NiSi in #62, substitutional Ir on the Si site; r2SCAN (remark: not checked against measurements); defect formation energy of dissolved Ir, chemical potentials fixed by bulk Ir and bulk Si: 2.11 eV